Simulation summary

Compound; Space group; System; Functional; Remark; Result
the reaction CH3C(C)CH* → CH3CC* + CH* on Si-terminated Mo5Si3(110); -; -; harmonic transition-state theory on rev-vdW-DF2; this method missed its lab check on barriers; "log₁₀ of the forward rate constant kf (s⁻¹) at 200 °C 4.9; log₁₀ of the forward rate constant kf (s⁻¹) at 300 °C 6.3; log₁₀ of the forward rate constant kf (s⁻¹) at 400 °C 7.3; log10 of the reverse rate coefficient in s⁻¹ per surface site at 300 °C, for unit coverages of the reacting species 4.5"
amorphous Al2O3 with 7.2 OH/nm²; -; "reaction WF6 → WF5* + F* at a full inhibitor layer of bis(dimethylamino)dimethylsilane (bound by SiMe2(NMe2)2 + H* → SiC4H12N* + C2H7N; 1.8 per nm²), less one molecule per cell,, A = 1.11 nm², P = 10 Pa"; transition-state theory on r2SCAN+rVV10; "not checked against measurements; from a constrained structure, not a true saddle; one patch of a glass that a learned potential made; other bonds change too; the slab has a lower form; the top may be a constrained point on the way into the layer; with estimated vibrations"; "log₁₀ of the Arrhenius prefactor for the surface reaction starting from the adsorbed state, in s⁻¹, at 400 °C 13.3; log10 of the first-order rate constant for reaction of the adsorbed species, in s⁻¹, at 400 °C 6.9"
an isolated pair of neutral Nb and Xe atoms; -; lowest electronic state found, head-on collision, by centre-of-mass energy; scalar-relativistic r2SCAN; not checked against measurements; "classical turning point at 1 eV 2.389 angstrom; classical turning point at 3 eV 2.171 angstrom; classical turning point at 10 eV 1.886 angstrom; classical turning point at 30 eV 1.597 angstrom; classical turning point at 100 eV 1.271 angstrom; classical turning point at 300 eV 0.979 angstrom"
gas-phase bond fission of MnBr3 yielding MnBr2 + Br; -; -; CCSD(T)//ωB97X-D3(BJ); not checked against measurements; dissociation energy at 0 K 0.97 eV
Si2N2O; Cmc21; Al on Si's site next to a vacancy of N, charge +1, spin 1/2, about C1 symmetry, nucleus: Si with 1 O at 1.62 Å and 3 N at 1.71 to 1.75 Å, 2.89 Å from the atom with the most spin; PBEsol on HSE06 geometries; "this charge is never the stable one; not fully relaxed"; spin density integrated over the atom's Voronoi cell 0.006 electrons
In-Ga-Zn oxide (amorphous, 1:1:2 metal atomic ratio); -; "O atom (bonded to 2 In, 1 Ga and 1 Zn; 3.45 Å from the defect) at an O vacancy (charge 0; the missing O was bonded to 2 In and 2 Zn; nearest metals Zn at 1.7 Å, In at 1.8 Å, In at 2.5 Å, Zn at 2.6 Å and Zn at 3.5 Å)"; r2SCAN meta-GGA; "not checked against measurements; a learned potential made the glass; with the core hole its sign may differ"; "initial-state O 1s core-level binding energy shift relative to the O average in the defect-free film 0.04 eV; O 1s binding energy shift without final-state effects, relative to the same atom in the absence of the defect -0.15 eV"
surface reaction SiHCl2_ads → SiHCl_ads + Cl_ads on single-crystal Mo(321); -; -; rev-vdW-DF2; not checked against measurements; ΔrE for separately adsorbed species -1.05 eV
gas-phase dissociative ionization e⁻ + InMe2(GeH3) → InMe(GeH3)⁺ + CH3 + 2 e⁻; -; -; CCSD(T)//ωB97X-D3(BJ); not checked against measurements; 0 K thermochemical threshold energy 8.61 eV
one Ag atom on free-standing monolayer 1H-MoSe2 with a vacancy of one Mo and three of its Se neighbours (cut from the upper face); -; -; RPBE on r2SCAN+rVV10 geometries; the same calculation in r2SCAN+rVV10 missed its lab check; "binding strength at the deepest site, measured from the isolated atom (positive if bound) 1.62 eV; energy at the penetration transition state, referenced to the free atom -1.34 eV; energy of the most strongly bound site measured from the adatom state on the pristine sheet -1.46 eV; energy difference between the penetration transition state and an adatom on the pristine sheet, positive if the transition state is higher -1.18 eV"
H at the coincidence interface between Ir(111) and bilayer graphene; -; one solute atom per 0.83 nm², matched at 13:16 surface cells, rotated by 13.9°, graphene strained by -0.5% and -0.5%; RPBE+D4; "not checked against measurements; an idealized interface, with no sites tried inside the graphene"; impurity segregation energy at the preferred site with respect to an interstitial position in bulk Ir (negative = exothermic) -1.32 eV
LuRu3B2; P6/mmm; -; LAK; "not checked against measurements; the lattice has imaginary phonons at 295 K in one or more functionals"; "G/A (ballistic) across (0001) 0.799 ×10¹⁵ S/m²; G/A (ballistic) across (10-10) 0.580 ×10¹⁵ S/m²; G/A (ballistic) across (11-20) 0.583 ×10¹⁵ S/m²; G/A (ballistic) across (10-11) 0.747 ×10¹⁵ S/m²; orientation-averaged ballistic conductance per unit area 0.670 ×10¹⁵ S/m²"
silyl-transfer reaction SiBr4 + SiH4 → SiH3SiBr3 + HBr in the gas phase; -; -; PW6B95-D3(BJ)//ωB97X-D3(BJ); not checked against measurements; enthalpic barrier at 298 K from infinitely separated reactants along the singlet reaction path 234.3 kJ/mol
bare Ru(0001) surface; -; "reaction AlMe2(OiPr) → AlMe(OiPr)* + Me* (AlMe2(OiPr) = isopropoxodimethylaluminium) at a full inhibitor layer of butanethiol (bound by BuSH → C4H9S* + ½ H2; 5.7 per nm²), A = 1.57 nm², P = 10 Pa"; transition-state theory on optB88-vdW//r2SCAN+rVV10; "not checked against measurements; an unconfirmed saddle; the inhibitors move aside, over an unknown barrier; with estimated vibrations"; log10 of the first-order rate constant for reaction of the adsorbed species, in s⁻¹, at 250 °C -14.1
amorphous In-Ga-Zn oxide (In:Ga:Zn = 2:1:1); -; "In atom (bonded to 4 O and 1 H; to 5 O without the defect; 1.80 Å from the defect) at an O vacancy holding two H (charge +2; as one H on metal and a hydroxyl; the missing O was bonded to 1 In, 1 Ga and 2 Zn; nearest metals In at 1.8 Å, Zn at 2.0 Å, Zn at 2.2 Å, Ga at 2.4 Å and Zn at 3.6 Å)"; r2SCAN meta-GGA; "not checked against measurements; a learned potential made the glass; without the cell's charged background, about 0.2 eV higher per unit of positive charge; with the core hole its sign may differ"; "initial-state In 1s core-level binding energy shift relative to the In average in the defect-free film 0.73 eV; In 1s binding energy shift without final-state effects, relative to the same atom in the absence of the defect 0.71 eV"
an isolated pair of neutral Rh and La atoms; -; lowest electronic state found; scalar-relativistic r2SCAN; -; "highest occupied molecular orbital (HOMO) energy at r = 1.4 Å -3.13 eV; highest occupied molecular orbital (HOMO) energy at r = 1.5 Å -3.14 eV; highest occupied molecular orbital (HOMO) energy at r = 1.6 Å -3.17 eV; highest occupied molecular orbital (HOMO) energy at r = 1.8 Å -3.31 eV; highest occupied molecular orbital (HOMO) energy at r = 2 Å -3.48 eV"
clean p(2×2)-reconstructed Si0.5Ge0.5(100) surface with asymmetric dimers; -; "F atom (bonded to C; one of 6 alike) of intact adsorbed hexafluoroacetylacetone (enol), areal coverage of 0.82 per square nanometer"; HSE06 ΔSCF on r2SCAN+rVV10 geometries; "its lab check passed, but had no case like this; one random arrangement of the alloy"; binding energy Eb of the fluorine 1s level with respect to the vacuum level of the surface without adsorbates (calibrated to one measured line) 692.93 eV
amorphous In-Ga oxide (In:Ga = 1:1); -; In atom (bonded to 5 O at 2.09 to 2.17 Å), defect-free, quenched sample 4; r2SCAN with semicore states; "such values missed their lab check, which had only other elements; a learned potential made the glass"; ¹¹⁵In quadrupolar coupling constant C_Q 287 MHz
zinc-blende GaAs; F-43m; Re_Ga defect, charge-neutral; DFT (PBEsol); from a small supercell, whose images affect the defect strongly; "interatomic separation r(Re-As) for the 4 As atoms closest to Re 2.38 angstrom; Re–As bond-stretching force constant (4 nearest As neighbours) 11.5 eV/Å²"
bare W(110) surface; -; "reaction [C2H3O2]* + MoCl5 → Cl* + [C2H3O2]MoCl4* at a full inhibitor layer of acetic acid (bound by AcOH → C2H3O2* + ½ H2; 7.4 per nm²), A = 1.48 nm², P = 10 Pa"; transition-state theory on r2SCAN+rVV10; "not checked against measurements; each molecule is taken to wait as the bound ion; the adsorbed precursor is ionized, so this holds only at about one per cell; the product can fall back, so it assumes a further step that takes 1 s; with estimated vibrations"; "log₁₀ of the net reaction rate per surface site (s⁻¹) at 250 °C, side reactions ignored -16.3; log₁₀ of the net reaction rate per surface site (s⁻¹) at 400 °C, side reactions ignored -10.5; log₁₀ of the net reaction rate per surface site (s⁻¹) at 550 °C, side reactions ignored -10.0"
free-standing TiO2 in the rutile structure (P42/mnm, (101) slab, thickness = 10 cation layers); -; pristine surface; one-shot HSE06 on r2SCAN+rVV10 orbitals and geometries; not checked against measurements; surface energy γ (mean of both faces) 1.11 J/m2
GaAs (F-43m) with Be on 6.25% of the Ga sites (1.4×10²¹ cm⁻³); -; periodic array of neutral dopants, at the undoped r2SCAN lattice, no spin-orbit coupling; LAK on r2SCAN geometries; not checked against measurements; "conduction valley offset ΔEL from the band edge (undoped host) 0.276 eV; L-valley energy relative to the conduction band edge (doped minus undoped) -0.035 eV"
substitutional F on the O site in amorphous In-Zn-O (In:Zn = 1:1); -; at an O site with original bond lengths of 1.87 and 1.95 Å (Zn–O) and 2.03 Å (In–O); r2SCAN meta-GGA; "a learned potential made the glass; not checked against measurements; one site in one model; in a larger cell the conduction band may take its electrons"; (+1/-1) level's depth below the conduction band minimum -0.63 eV
Co_Si at the CoSi2(111)/Ti(0001) coincidence interface (Si-terminated CoSi2); -; most stable site, one antisite atom per 0.86 nm², matched at 7:12 surface cells, rotated by 10.9°, Ti strained by -2.2% and -2.2%; r2SCAN meta-GGA; "an idealized interface, with no sites tried inside the Ti; the partner has distorted; the host has moments that may be an artifact; the interface was relaxed in a higher electronic state"; "nearest-neighbour Co-Co distance of the antisite atom 2.35 angstrom; shortest Co-Ti interatomic distance around the antisite 2.44 angstrom; shortest Co-Si interatomic distance around the antisite 2.71 angstrom; Co-antisite magnetic moment (Hirshfeld) 1.61 μB; atomic volume of the Co antisite from Voronoi tessellation 12.5 Å3"
NiAl; Pm-3m; freestanding 1.07-nm-thick (111)-oriented thin film, 13 atomic layers thick, Al-terminated top and bottom, top side covered with 7.1 ordered O adatoms per nm²; PBEsol on rescaled r2SCAN geometries; this method missed its lab check on elements' work functions; (Φ_top + Φ_bottom)/2 4.09 eV
isolated system of one neutral bromine atom and one neutral technetium atom; -; state: lowest found, energy reference: free atoms; scalar-relativistic Hartree-Fock; not checked against measurements; "interaction energy at a separation of 0.7 Å 721.7 eV; interaction energy at a separation of 0.8 Å 451.6 eV; interaction energy at a separation of 0.9 Å 289.6 eV; interaction energy at a separation of 1 Å 187.4 eV; interaction energy at a separation of 1.1 Å 121.6 eV; interaction energy at a separation of 1.2 Å 79.55 eV"
bare TiN(100); -; "reaction [C4H10O3P]* + Ru(PhEt)(Et-chd) → [C4H10O3P]Ru(PhEt)* + Et-chd (Ru(PhEt)(Et-chd) = (1-ethyl-1,4-cyclohexadiene)(ethylbenzene)ruthenium) at a full inhibitor layer of butylphosphonic acid (bound by BuPO3H2 → PC4H10O3* + ½ H2; 5.6 per nm²), less one molecule per cell,, 1.78 nm² cell"; optB88-vdW//r2SCAN+rVV10; "not checked against measurements; from a constrained structure, not a true saddle; its electronic state is in doubt"; ETS − EIS, with the adsorbed state as initial state (IS) 5.71 eV
amorphous InGaZnO4 of low density (5.53 g/cm³); -; In atom (bonded to 6 O at 2.08 to 2.43 Å), defect-free, quenched sample 3; r2SCAN meta-GGA; "such values missed their lab check, which had only other elements; a learned potential made the glass"; "¹¹⁵In quadrupolar coupling constant C_Q 284 MHz; EFG asymmetry parameter η 0.66"
gallium zinc oxide (amorphous, 1 Ga per 2 Zn); -; "Ga atom (bonded to 4 O; 2.93 Å from the defect) at interstitial H (charge +1; as a hydroxyl; nearest metals Zn at 2.5 Å, Zn at 2.5 Å, Zn at 2.5 Å, Zn at 2.9 Å and Ga at 2.9 Å)"; r2SCAN meta-GGA; "such values missed their lab check; a learned potential made the glass"; "C_Q (e²qQ/h) of ⁷¹Ga 10.9 MHz; EFG asymmetry parameter η 0.63"
pseudomorphic Cu on graphene; -; -; r2SCAN+rVV10; -; biaxial coherency strain relative to the film's own unstrained face-centered cubic (111) plane (positive in tension) -2.5 %
gallium zinc oxide (amorphous, 5 Ga per 1 Zn); -; Zn atom (bonded to 5 O at 1.95 to 2.14 Å), pristine, quenched model 2; LAK on r2SCAN geometries; "such values missed their lab check; a learned potential made the glass"; C_Q(⁶⁷Zn) 27.9 MHz
m-HfO2; -; W_Hf defect, charge -1, spin 3/2, about C1 symmetry, nucleus: Hf with 7 O at 2.04 to 2.24 Å, 3.15 Å from the atom with the most spin; DD-PBE0 on HSE06 geometries; -; spin density integrated over the atom's Voronoi cell 0.007 electrons
NH2/NH-terminated amorphous Si3N4 (4.3 NH2/nm², 4.3 NH/nm²); -; "H2O adsorbed on a full inhibitor layer of HCOOH (bound by HCOOH + NH2* → CHO2* + NH3; 4.3 per nm²), A = 1.16 nm², P = 10 Pa"; transition-state theory on HSE06-D3(BJ)//r2SCAN+rVV10; "r2SCAN+rVV10 missed its lab check on layers' densities and losses; one patch of a glass that a learned potential made; the slab has a lower form"; base-10 logarithm of the equilibrium fractional coverage of the intact adsorbate at 250 °C, without reactions -7.4